Simulation summary

crystal  space group  method  result
ZnCu$_{5}$  #65  r2SCAN  mean atomic volume 11.8 Å³/atom
RhIrGa2  Fm-3m  r2SCAN  ε$_{1}$ at 633 nm 3.4; absorptive part ε$_{2}$ of the complex permittivity for 633 nm light 16